When the decomposition of adsorbed SiI3N(C(CH3)(NCH3))(CH3) to adsorbed SiI2N(C(CH3)(NCH3))(CH3) and an adsorbed iodine atom on Si-terminated MnP-type RhSi(011) (lattice parameters b < a < c) is calculated with harmonic transition-state theory on RPBE//rev-vdW-DF2, the log10 of the backward rate constant in s⁻¹ (300 °C, per site at unit coverages) is -2.4 and the log10 of the reaction probability per collision from the gas (300 °C) is -13.2. We ran harmonic transition-state theory on rev-vdW-DF2 on the surface reaction CCHCCHO_ads → CCHCCO_ads + H_ads on single-crystal Ru(10-15) (remark: this method missed its lab check on barriers) and found that its log10 of the forward rate constant in s⁻¹ (200 °C) is 3.6, its log10 of the forward rate constant in s⁻¹ (300 °C) is 5.2, its log10 of the forward rate constant in s⁻¹ (400 °C) is 6.4 and its log10 of the backward rate constant in s⁻¹ (300 °C, per site at unit coverages) is 4.8. We ran PW6B95-D3(BJ)//ωB97X-D3(BJ) on gaseous Mo(SiH3)Cl3 (remark: the singlet is spin-contaminated, so the true gap may be twice this) and found that its energy of the singlet relative to the triplet is 33.3 kJ/mol. When Si3Ge:B (P-4m2, [B] = 7.5×10²⁰ cm⁻³, 6.25% of Ge sites) (ordered alloy, neutral dopants in a periodic supercell, undoped r2SCAN lattice parameters, without SOC) is calculated with LAK on r2SCAN geometries (remark: not checked against measurements), the energy of the conduction valley at 0.33 of the way from Γ to Z relative to the band edge (undoped host) is 0.156 eV and the change on doping in the energy of the conduction valley at 0.33 of the way from Γ to Z relative to the band edge is -0.019 eV. When the gas-phase dissociation MgH(NMe2)⁻ → Mg(NMe2)⁻ + H is calculated with ωB97M-V//ωB97X-D3(BJ) (remark: not checked against measurements), the dissociation energy at 0 K is 2.00 eV. When the step along [010] on the Al-ended (100) surface of RuAl (space group Pm-3m) (unreconstructed, one layer high) is calculated with LDA on rescaled PBEsol geometries (remark: the same calculation in r2SCAN+rVV10 missed its lab check; not resolved from 1), the ratio of step energies (this one's per length to that of the step along [011]) is 1.02. When the reaction of the OH⁻ anion with SiH2(OH)–Ge(GeH3)3 (model compound for SiGe) that cleaves the Si–Ge linkage in water (associative attack at 1 molar etchant, with 3 more water molecules included explicitly) is calculated with ωB97M-V/SMD//B3LYP-D4 (remark: this method missed its lab check; ωB97M-V's barriers for Ge and SiGe are far above those from measured etch rates), the gas-phase electronic part of the Gibbs energy barrier at 25 °C is 39.9 kJ/mol, the continuum solvation part of the Gibbs energy barrier at 25 °C is 10.0 kJ/mol, the zero-point part of the Gibbs energy barrier at 25 °C is -2.6 kJ/mol, the thermal enthalpy part of the Gibbs energy barrier at 25 °C is -3.6 kJ/mol and the entropic (-TΔS) part of the Gibbs energy barrier at 25 °C is 9.5 kJ/mol. When gaseous GaCl3(NHMe2) (name: trichloro(dimethylamine)gallium) is calculated with ωB97M-V without VV10//ωB97X-D3(BJ) (remark: not checked against measurements), the mean static electronic polarizability is 15.3 Å³.